{"formula": "BeO₇Si₂Sr₂", "sg": "P4̄2₁m", "xc": "G₀W₀@r2SCAN (with r2SCAN's spin-orbit coupling added)", "computed Eg^dir (G0W0+SOC) [eV]": 8.37, "computed direct QP gap minus fundamental QP gap (G_0W_0, SOC included) [eV]": 0.22}